Relaxed structures from a DFT study of Ca on Al's site at the threading edge (a-type) dislocation in AlN (P63mc)

They can include metastable forms and reference structures, such as a clean host or a free molecule. Learned potentials proposed many of the starting structures, and made any amorphous part.

The defect in the perfect supercell (Al335CaN336, charge +1, net moment 2 μB), relaxed in r2SCAN:
672
Lattice="17.088 -18.8346 0 20.1949 18.8346 0 0 0 9.9566" pbc="T T T"
Al 15.479 -14.266 0.012
Al 18.698 -14.267 0.012
Al 1.598 -0.986 0.012
Al 35.686 -0.991 0.014
Al 3.206 1.8 0.011
Al 34.073 1.803 0.014
N 15.535 -14.343 1.9
N 18.641 -14.343 1.899
N 21.753 -14.347 1.883
N 10.871 -11.657 1.884
N 13.975 -11.651 1.888
N 17.088 -11.652 1.884
N 20.201 -11.651 1.887
N 23.306 -11.657 1.883
N 9.319 -8.968 1.883
N 12.424 -8.964 1.883
N 15.533 -8.964 1.884
N 18.643 -8.964 1.883
N 21.752 -8.963 1.883
N 24.858 -8.967 1.882
N 7.767 -6.28 1.883
N 10.873 -6.276 1.882
N 13.98 -6.275 1.882
N 17.088 -6.275 1.882
N 20.196 -6.275 1.882
N 23.304 -6.275 1.881
N 26.409 -6.278 1.881
N 29.515 -6.28 1.882
N 6.216 -3.591 1.884
N 9.322 -3.587 1.882
N 12.428 -3.586 1.881
N 15.535 -3.585 1.881
N 18.642 -3.585 1.881
N 21.749 -3.585 1.881
N 24.855 -3.586 1.881
N 27.96 -3.588 1.882
N 31.066 -3.591 1.884
N 1.559 -0.9 1.9
N 4.666 -0.9 1.884
N 7.772 -0.897 1.884
N 10.877 -0.896 1.882
N 13.983 -0.896 1.881
N 17.089 -0.895 1.88
N 20.195 -0.896 1.88
N 23.3 -0.896 1.881
N 26.406 -0.896 1.882
N 29.511 -0.898 1.884
N 32.616 -0.901 1.884
N 35.724 -0.9 1.9
N 3.112 1.79 1.899
N 6.224 1.796 1.887
N 9.327 1.795 1.883
N 12.431 1.795 1.881
N 15.536 1.794 1.88
N 18.642 1.794 1.88
N 21.747 1.794 1.881
N 24.852 1.794 1.881
N 27.956 1.795 1.883
N 31.059 1.795 1.887
N 34.17 1.79 1.9
N 7.772 4.487 1.884
N 10.877 4.485 1.882
N 13.983 4.484 1.881
N 17.089 4.484 1.88
N 20.194 4.484 1.881
N 23.3 4.484 1.881
N 26.406 4.485 1.882
N 29.512 4.486 1.884
N 32.618 4.487 1.884
N 9.323 7.176 1.882
N 12.429 7.174 1.881
N 15.535 7.173 1.881
N 18.641 7.173 1.881
N 21.747 7.173 1.881
N 24.854 7.174 1.882
N 27.96 7.175 1.883
N 10.875 9.865 1.881
N 13.981 9.863 1.882
N 17.088 9.862 1.882
N 20.194 9.862 1.882
N 23.301 9.862 1.882
N 26.408 9.863 1.882
N 15.533 12.55 1.883
N 18.641 12.551 1.884
N 21.748 12.551 1.884
N 24.857 12.55 1.884
N 17.084 15.238 1.887
N 20.195 15.242 1.884
N 23.305 15.237 1.888
N 17.087 -17.041 2.073
Al 13.972 -15.241 2.479
Al 17.088 -15.244 2.526
Al 20.205 -15.241 2.479
Al 12.42 -12.55 2.476
Al 15.532 -12.535 2.48
Al 18.645 -12.535 2.48
Al 21.756 -12.549 2.476
Al 10.871 -9.861 2.473
Al 13.977 -9.852 2.475
Al 17.089 -9.852 2.474
Al 20.2 -9.852 2.475
Al 23.306 -9.86 2.473
Al 26.411 -9.864 2.471
Al 9.322 -7.174 2.472
Al 12.427 -7.168 2.473
Al 15.535 -7.166 2.472
Al 18.643 -7.166 2.472
Al 21.751 -7.167 2.472
Al 24.856 -7.172 2.471
Al 27.96 -7.177 2.471
Al 4.669 -4.495 2.476
Al 7.773 -4.487 2.473
Al 10.877 -4.482 2.472
Al 13.983 -4.48 2.471
Al 17.089 -4.479 2.471
Al 20.195 -4.479 2.471
Al 23.301 -4.481 2.471
Al 26.406 -4.485 2.471
Al 29.509 -4.489 2.472
Al 3.123 -1.807 2.48
Al 6.225 -1.799 2.474
Al 9.328 -1.794 2.472
Al 12.432 -1.792 2.471
Al 15.537 -1.791 2.47
Al 18.642 -1.791 2.47
Al 21.747 -1.792 2.47
Al 24.851 -1.793 2.471
Al 27.954 -1.796 2.472
Al 31.057 -1.801 2.474
Al 34.159 -1.807 2.48
Al 1.556 0.896 2.526
Al 4.68 0.89 2.48
Al 7.781 0.895 2.475
Al 10.882 0.897 2.472
Al 13.985 0.898 2.47
Al 17.089 0.898 2.47
Al 20.194 0.898 2.47
Al 23.298 0.897 2.471
Al 26.401 0.896 2.472
Al 29.501 0.894 2.475
Al 32.603 0.889 2.48
Al 35.727 0.895 2.527
Al 6.224 3.592 2.476
Al 9.328 3.589 2.473
Al 12.432 3.588 2.471
Al 15.536 3.587 2.47
Al 18.641 3.587 2.47
Al 21.746 3.587 2.47
Al 24.851 3.587 2.471
Al 27.955 3.588 2.473
Al 31.059 3.591 2.476
Al 7.773 6.282 2.473
Al 10.878 6.279 2.471
Al 13.983 6.277 2.471
Al 17.088 6.276 2.47
Al 20.194 6.276 2.471
Al 23.3 6.276 2.471
Al 26.405 6.278 2.472
Al 29.51 6.281 2.474
Al 12.427 8.967 2.471
Al 15.534 8.965 2.471
Al 18.641 8.964 2.471
Al 21.748 8.964 2.472
Al 24.854 8.966 2.472
Al 27.961 8.968 2.472
Al 13.977 11.653 2.472
Al 17.086 11.652 2.473
Al 20.194 11.651 2.473
Al 23.303 11.652 2.473
Al 26.412 11.654 2.473
Al 15.525 14.339 2.475
Al 18.64 14.339 2.476
Al 21.75 14.339 2.476
Al 20.196 17.03 2.479
N 13.973 -15.242 4.372
N 17.088 -15.225 4.437
N 20.203 -15.242 4.372
N 12.425 -12.553 4.375
N 21.752 -12.553 4.375
N 15.531 -12.541 4.374
N 18.645 -12.54 4.374
N 10.873 -9.863 4.372
N 13.979 -9.857 4.373
N 17.088 -9.858 4.374
N 20.198 -9.857 4.373
N 23.303 -9.863 4.372
N 26.409 -9.865 4.371
N 9.322 -7.175 4.372
N 12.427 -7.17 4.371
N 15.535 -7.17 4.371
N 18.642 -7.17 4.371
N 21.749 -7.17 4.371
N 24.855 -7.174 4.371
N 27.96 -7.176 4.371
N 4.666 -4.491 4.373
N 7.771 -4.486 4.372
N 10.876 -4.483 4.371
N 13.982 -4.482 4.37
N 17.089 -4.481 4.37
N 20.195 -4.481 4.37
N 23.301 -4.482 4.37
N 26.407 -4.485 4.37
N 29.512 -4.487 4.372
N 3.118 -1.805 4.374
N 6.22 -1.797 4.374
N 9.325 -1.794 4.372
N 12.43 -1.793 4.37
N 15.536 -1.792 4.37
N 18.642 -1.792 4.37
N 21.747 -1.792 4.37
N 24.853 -1.793 4.37
N 27.958 -1.795 4.372
N 31.063 -1.797 4.374
N 34.164 -1.805 4.375
N 1.572 0.886 4.437
N 4.676 0.893 4.374
N 7.776 0.896 4.373
N 10.879 0.897 4.371
N 13.984 0.897 4.37
N 17.089 0.898 4.369
N 20.194 0.898 4.369
N 23.299 0.897 4.37
N 26.404 0.896 4.371
N 29.507 0.895 4.373
N 32.607 0.892 4.375
N 35.71 0.886 4.438
N 6.218 3.589 4.375
N 9.324 3.588 4.372
N 12.43 3.588 4.37
N 15.535 3.588 4.37
N 18.641 3.587 4.37
N 21.747 3.587 4.37
N 24.853 3.587 4.371
N 27.959 3.588 4.372
N 31.065 3.589 4.375
N 7.77 6.28 4.372
N 10.875 6.278 4.371
N 13.982 6.278 4.37
N 17.088 6.277 4.37
N 20.194 6.277 4.37
N 23.301 6.277 4.37
N 26.407 6.278 4.371
N 29.514 6.279 4.373
N 12.427 8.967 4.37
N 15.534 8.967 4.371
N 18.641 8.967 4.371
N 21.748 8.967 4.371
N 24.855 8.967 4.371
N 27.963 8.968 4.372
N 13.978 11.656 4.371
N 17.086 11.656 4.372
N 20.195 11.656 4.373
N 23.303 11.656 4.372
N 26.411 11.656 4.372
N 15.528 14.343 4.373
N 18.64 14.345 4.375
N 21.749 14.345 4.375
N 20.195 17.031 4.372
Al 17.088 -17.041 4.961
Al 15.513 -14.327 4.959
Al 18.663 -14.327 4.958
Al 21.761 -14.342 4.965
Al 10.867 -11.654 4.963
Al 23.31 -11.653 4.962
Al 13.972 -11.645 4.962
Al 17.088 -11.646 4.965
Al 20.205 -11.644 4.962
Al 9.318 -8.967 4.961
Al 12.423 -8.96 4.962
Al 15.533 -8.959 4.962
Al 18.644 -8.959 4.962
Al 21.754 -8.96 4.961
Al 24.859 -8.965 4.96
Al 7.769 -6.28 4.961
Al 10.874 -6.275 4.961
Al 13.981 -6.272 4.96
Al 17.089 -6.271 4.96
Al 20.197 -6.272 4.96
Al 23.304 -6.274 4.96
Al 26.408 -6.278 4.96
Al 29.513 -6.282 4.961
Al 6.22 -3.593 4.962
Al 9.325 -3.588 4.961
Al 12.43 -3.585 4.96
Al 15.536 -3.584 4.96
Al 18.642 -3.583 4.959
Al 21.748 -3.584 4.959
Al 24.853 -3.586 4.96
Al 27.957 -3.59 4.961
Al 31.062 -3.594 4.962
Al 1.562 -0.927 4.959
Al 4.672 -0.903 4.965
Al 7.776 -0.898 4.962
Al 10.88 -0.896 4.96
Al 13.984 -0.895 4.96
Al 17.089 -0.895 4.959
Al 20.194 -0.895 4.959
Al 23.299 -0.896 4.96
Al 26.403 -0.897 4.96
Al 29.506 -0.9 4.962
Al 32.611 -0.904 4.965
Al 35.721 -0.928 4.958
Al 3.137 1.802 4.959
Al 6.231 1.796 4.962
Al 9.331 1.795 4.961
Al 12.434 1.795 4.96
Al 15.537 1.794 4.959
Al 18.642 1.794 4.959
Al 21.746 1.794 4.959
Al 24.849 1.794 4.96
Al 27.951 1.794 4.961
Al 31.051 1.795 4.962
Al 34.145 1.801 4.958
Al 7.777 4.488 4.962
Al 10.88 4.486 4.96
Al 13.984 4.484 4.96
Al 17.089 4.483 4.959
Al 20.194 4.483 4.959
Al 23.299 4.484 4.96
Al 26.403 4.485 4.961
Al 29.506 4.487 4.963
Al 32.61 4.492 4.966
Al 9.326 7.177 4.961
Al 12.43 7.174 4.96
Al 15.535 7.172 4.96
Al 18.641 7.172 4.96
Al 21.747 7.172 4.96
Al 24.853 7.173 4.96
Al 27.958 7.176 4.961
Al 10.875 9.865 4.96
Al 13.98 9.861 4.96
Al 17.087 9.86 4.961
Al 20.194 9.859 4.961
Al 23.301 9.86 4.961
Al 26.408 9.862 4.961
Al 15.53 12.547 4.961
Al 18.64 12.546 4.963
Al 21.749 12.546 4.963
Al 24.858 12.548 4.962
Al 17.08 15.231 4.962
Al 20.195 15.232 4.966
Al 23.309 15.232 4.962
N 18.672 -14.325 6.85
N 35.724 -0.936 6.85
N 3.143 1.809 6.85
N 34.139 1.808 6.85
N 15.504 -14.325 6.85
N 21.758 -14.344 6.867
N 10.868 -11.656 6.862
N 17.088 -11.654 6.866
N 23.308 -11.655 6.862
N 13.971 -11.646 6.861
N 20.205 -11.646 6.861
N 9.318 -8.968 6.861
N 12.423 -8.962 6.861
N 15.533 -8.963 6.862
N 18.643 -8.963 6.861
N 21.754 -8.961 6.86
N 24.858 -8.966 6.86
N 7.767 -6.279 6.861
N 10.873 -6.275 6.86
N 13.98 -6.275 6.86
N 17.088 -6.274 6.86
N 20.196 -6.274 6.86
N 23.304 -6.274 6.859
N 26.409 -6.277 6.86
N 29.515 -6.281 6.86
N 6.216 -3.591 6.862
N 9.322 -3.587 6.86
N 12.428 -3.586 6.86
N 15.535 -3.585 6.859
N 18.642 -3.585 6.859
N 21.749 -3.585 6.859
N 24.855 -3.586 6.859
N 27.96 -3.588 6.86
N 31.066 -3.592 6.862
N 1.559 -0.936 6.85
N 4.665 -0.899 6.866
N 7.772 -0.897 6.862
N 10.877 -0.896 6.86
N 13.983 -0.896 6.859
N 17.089 -0.895 6.859
N 20.195 -0.896 6.859
N 23.3 -0.896 6.859
N 26.406 -0.896 6.86
N 29.511 -0.898 6.862
N 32.618 -0.9 6.867
N 6.23 1.797 6.861
N 9.329 1.796 6.86
N 12.432 1.795 6.859
N 15.536 1.794 6.859
N 18.642 1.794 6.858
N 21.747 1.794 6.859
N 24.851 1.794 6.859
N 27.954 1.795 6.861
N 31.053 1.796 6.861
N 7.774 4.487 6.862
N 10.878 4.486 6.86
N 13.983 4.484 6.859
N 17.089 4.484 6.859
N 20.194 4.484 6.859
N 23.3 4.484 6.859
N 26.405 4.485 6.86
N 29.509 4.487 6.862
N 32.613 4.49 6.868
N 9.324 7.177 6.86
N 12.429 7.174 6.859
N 15.535 7.173 6.859
N 18.641 7.173 6.859
N 21.747 7.173 6.86
N 24.853 7.174 6.86
N 27.959 7.175 6.861
N 10.875 9.866 6.86
N 13.981 9.862 6.86
N 17.087 9.861 6.86
N 20.195 9.861 6.86
N 23.301 9.862 6.861
N 26.408 9.863 6.86
N 15.532 12.548 6.861
N 18.64 12.549 6.862
N 21.749 12.549 6.862
N 24.857 12.549 6.861
N 17.082 15.231 6.861
N 20.195 15.235 6.868
N 23.307 15.232 6.861
N 17.088 -17.041 6.961
Al 17.088 -15.17 7.366
Al 15.523 -12.529 7.449
Al 18.654 -12.529 7.449
Al 23.307 -9.859 7.45
Al 26.411 -9.864 7.449
Al 13.975 -9.85 7.45
Al 20.202 -9.85 7.449
Al 9.322 -7.174 7.45
Al 12.426 -7.167 7.45
Al 15.535 -7.166 7.45
Al 18.643 -7.165 7.45
Al 21.751 -7.166 7.449
Al 24.856 -7.172 7.449
Al 27.96 -7.177 7.449
Al 4.67 -4.497 7.45
Al 10.877 -4.482 7.45
Al 13.983 -4.48 7.449
Al 17.089 -4.479 7.449
Al 20.195 -4.479 7.449
Al 23.301 -4.481 7.449
Al 26.405 -4.485 7.449
Al 29.509 -4.489 7.45
Al 3.124 -1.818 7.45
Al 9.329 -1.795 7.45
Al 12.432 -1.792 7.449
Al 15.537 -1.791 7.449
Al 18.642 -1.791 7.448
Al 21.747 -1.792 7.448
Al 24.851 -1.793 7.449
Al 27.954 -1.797 7.45
Al 34.158 -1.818 7.449
Al 1.619 0.859 7.368
Al 4.69 0.895 7.449
Al 7.784 0.896 7.449
Al 10.883 0.897 7.449
Al 13.986 0.898 7.449
Al 17.089 0.898 7.448
Al 20.194 0.898 7.448
Al 23.297 0.897 7.449
Al 26.399 0.896 7.449
Al 29.498 0.895 7.449
Al 32.593 0.894 7.449
Al 35.664 0.859 7.361
Al 9.33 3.589 7.45
Al 12.433 3.588 7.449
Al 15.537 3.587 7.448
Al 18.641 3.587 7.448
Al 21.746 3.587 7.449
Al 24.85 3.587 7.449
Al 10.878 6.279 7.449
Al 13.983 6.277 7.449
Al 17.088 6.276 7.449
Al 20.194 6.275 7.449
Al 23.299 6.276 7.449
Al 26.405 6.278 7.45
Al 12.427 8.966 7.449
Al 15.533 8.964 7.449
Al 18.64 8.963 7.449
Al 21.748 8.964 7.449
Al 24.855 8.965 7.45
Al 13.976 11.652 7.449
Al 26.412 11.654 7.45
Al 15.524 14.336 7.45
Al 13.965 -15.238 7.452
Al 20.211 -15.237 7.452
Al 12.419 -12.546 7.451
Al 21.758 -12.545 7.45
Al 10.87 -9.86 7.451
Al 17.089 -9.85 7.451
Al 7.773 -4.488 7.45
Al 6.226 -1.8 7.451
Al 31.056 -1.801 7.451
Al 6.228 3.591 7.451
Al 27.953 3.588 7.45
Al 31.055 3.59 7.451
Al 7.775 6.282 7.45
Al 29.509 6.281 7.451
Al 27.961 8.968 7.45
Al 17.085 11.651 7.45
Al 20.194 11.65 7.45
Al 23.304 11.651 7.45
Al 18.637 14.336 7.451
Al 21.753 14.336 7.451
Al 20.195 17.022 7.452
N 17.088 -14.901 9.249
N 35.425 0.721 9.247
N 26.409 -9.865 9.349
N 20.202 -9.846 9.35
N 9.323 -7.175 9.35
N 12.426 -7.167 9.349
N 15.534 -7.166 9.349
N 18.643 -7.166 9.349
N 21.751 -7.167 9.349
N 24.855 -7.173 9.349
N 27.96 -7.177 9.349
N 7.774 -4.488 9.35
N 10.877 -4.482 9.349
N 13.982 -4.48 9.349
N 17.089 -4.48 9.348
N 20.195 -4.48 9.348
N 23.301 -4.481 9.348
N 26.405 -4.485 9.349
N 29.509 -4.489 9.35
N 9.328 -1.795 9.35
N 12.431 -1.793 9.348
N 15.536 -1.792 9.348
N 18.642 -1.791 9.348
N 21.747 -1.792 9.348
N 24.852 -1.793 9.348
N 27.954 -1.797 9.35
N 1.85 0.725 9.25
N 7.788 0.894 9.35
N 10.883 0.897 9.349
N 13.985 0.897 9.348
N 17.089 0.898 9.348
N 20.194 0.898 9.348
N 23.298 0.897 9.348
N 26.4 0.896 9.349
N 29.495 0.893 9.35
N 12.43 3.588 9.349
N 15.536 3.588 9.348
N 18.641 3.587 9.348
N 21.747 3.587 9.348
N 24.852 3.587 9.349
N 10.876 6.278 9.349
N 13.982 6.277 9.348
N 17.088 6.277 9.348
N 20.194 6.277 9.348
N 23.301 6.277 9.349
N 26.407 6.278 9.35
N 12.426 8.967 9.349
N 15.533 8.966 9.349
N 18.641 8.966 9.349
N 21.748 8.966 9.349
N 24.856 8.967 9.35
N 27.963 8.967 9.35
N 13.976 11.653 9.349
N 26.414 11.653 9.35
N 13.982 -15.247 9.362
N 20.194 -15.247 9.362
N 12.423 -12.55 9.353
N 15.513 -12.501 9.351
N 18.663 -12.501 9.351
N 21.754 -12.55 9.352
N 10.873 -9.862 9.351
N 23.304 -9.861 9.35
N 13.975 -9.846 9.35
N 17.088 -9.847 9.35
N 4.673 -4.501 9.35
N 3.144 -1.841 9.351
N 6.229 -1.802 9.351
N 31.054 -1.803 9.351
N 34.14 -1.84 9.351
N 4.719 0.889 9.351
N 32.565 0.888 9.351
N 6.222 3.59 9.352
N 9.326 3.588 9.35
N 27.957 3.588 9.351
N 31.061 3.589 9.353
N 7.771 6.281 9.35
N 29.512 6.28 9.351
N 17.086 11.654 9.351
N 20.195 11.654 9.35
N 23.304 11.655 9.351
N 15.521 14.334 9.35
N 18.639 14.342 9.353
N 21.751 14.341 9.353
N 20.195 17.041 9.362
Ca 17.086 -17.04 9.775
Al 21.769 -14.338 9.943
Al 10.863 -11.653 9.941
Al 23.313 -11.651 9.941
Al 13.954 -11.624 9.948
Al 17.088 -11.629 9.942
Al 20.223 -11.624 9.948
Al 9.318 -8.967 9.94
Al 12.419 -8.954 9.941
Al 15.532 -8.953 9.94
Al 18.645 -8.953 9.94
Al 21.758 -8.954 9.941
Al 24.86 -8.965 9.939
Al 7.77 -6.282 9.94
Al 10.873 -6.273 9.939
Al 13.981 -6.27 9.939
Al 17.089 -6.269 9.939
Al 20.197 -6.27 9.939
Al 23.305 -6.272 9.939
Al 26.408 -6.278 9.938
Al 29.511 -6.283 9.939
Al 6.224 -3.597 9.941
Al 9.326 -3.588 9.939
Al 12.43 -3.584 9.938
Al 15.536 -3.583 9.938
Al 18.642 -3.583 9.938
Al 21.748 -3.584 9.938
Al 24.853 -3.586 9.938
Al 27.956 -3.591 9.939
Al 31.058 -3.598 9.941
Al 4.685 -0.911 9.942
Al 7.781 -0.9 9.941
Al 10.882 -0.896 9.939
Al 13.985 -0.895 9.938
Al 17.089 -0.895 9.937
Al 20.194 -0.895 9.937
Al 23.298 -0.896 9.938
Al 26.401 -0.898 9.939
Al 29.501 -0.902 9.941
Al 32.597 -0.912 9.943
Al 6.258 1.801 9.948
Al 9.339 1.796 9.941
Al 12.436 1.795 9.938
Al 15.538 1.795 9.938
Al 18.641 1.794 9.937
Al 21.745 1.794 9.938
Al 24.847 1.794 9.939
Al 27.944 1.795 9.941
Al 31.025 1.8 9.948
Al 7.78 4.491 9.941
Al 10.881 4.486 9.939
Al 13.984 4.484 9.938
Al 17.089 4.483 9.938
Al 20.194 4.483 9.938
Al 23.298 4.484 9.938
Al 26.402 4.485 9.939
Al 29.503 4.489 9.941
Al 32.602 4.497 9.943
Al 9.327 7.178 9.939
Al 12.43 7.174 9.938
Al 15.535 7.172 9.938
Al 18.641 7.171 9.938
Al 21.747 7.171 9.938
Al 24.852 7.173 9.939
Al 27.957 7.176 9.94
Al 10.875 9.865 9.939
Al 13.979 9.859 9.939
Al 17.087 9.858 9.939
Al 20.194 9.858 9.939
Al 23.301 9.859 9.939
Al 26.409 9.861 9.94
Al 15.527 12.54 9.941
Al 18.64 12.542 9.941
Al 21.749 12.542 9.941
Al 24.861 12.541 9.941
Al 17.072 15.205 9.948
Al 20.195 15.222 9.943
Al 23.318 15.206 9.948
